Simulation summary

1. BaAcPd2P2 (P21): DFT (r2SCAN) formation energy -1.2 eV/atom
2. CaCl₆CuY (C2, monoclinic): r2SCAN+rVV10 formation energy -2.2 eV/atom
3. Ba4Pd11Cd2 (R-3m): DFT (r2SCAN) formation energy -0.5 eV/atom
4. NaPd₄Sr (Cmmm, orthorhombic): DFT (r2SCAN) formation energy -0.4 eV/atom
5. BiErGeO₅ (Pbca, orthorhombic): DFT (r2SCAN) formation energy -2.4 eV/atom
6. YPaO4 (P4/mmm): DFT (r2SCAN) formation energy -4.0 eV/atom
7. SrYTe2 (R-3m): DFT-PBE formation energy -1.5 eV/atom
8. Ga2HfI6 (P21/c): r2SCAN+rVV10 formation energy -0.7 eV/atom
9. Cu₄Si₆Zr₃ (I4/mmm, tetragonal): DFT (r2SCAN) formation energy -0.5 eV/atom
10. hexagonal HfPRu: DFT (r2SCAN) formation energy -1.1 eV/atom
11. Pd13Tl3 (P4/mmm): DFT (r2SCAN) formation energy -0.2 eV/atom
12. AtOY (C2/m, monoclinic): HSE06+D3 formation energy -2.8 eV/atom
13. ZnO (R3m): hybrid DFT (HSE06) formation energy -1.5 eV/atom [observed: ZnO (zincite, P63mc): formation enthalpy = -1.805 eV/atom (298 K)]
14. BiLiO₂ (P4/nmm, tetragonal): r2SCAN+rVV10 formation energy -1.6 eV/atom
15. Cd2Al2S5 (P-4): r2SCAN+rVV10 formation energy -1.0 eV/atom
16. Ag₃KS₂ (R-3m, rhombohedral): DFT (r2SCAN) formation energy -0.5 eV/atom
17. Nd₂RhSn₆ (I4mm, tetragonal): DFT (r2SCAN) formation energy -0.6 eV/atom
18. Cu₂S₄SiTl₂ (C2/c, monoclinic): r2SCAN+rVV10 formation energy -0.5 eV/atom
19. delafossite silver indium oxide: r2SCAN+rVV10 formation energy -1.3 eV/atom
20. TlGeCl7 (P-3): vdW-DF-cx formation energy -0.9 eV/atom
21. CdI (I4/mmm, tetragonal): r2SCAN+rVV10 formation energy -0.4 eV/atom
22. BiCr₂LiO₈ (C2, monoclinic): r2SCAN+rVV10 formation energy -1.8 eV/atom
23. Ca3YNi6 (Cm): DFT (r2SCAN) formation energy -0.2 eV/atom
24. barium bromide (Pbca, orthorhombic): DFT (r2SCAN) formation energy -2.5 eV/atom [observed: BaBr2 (PbCl2 type, Pnma): formation enthalpy = -758 kJ/mol]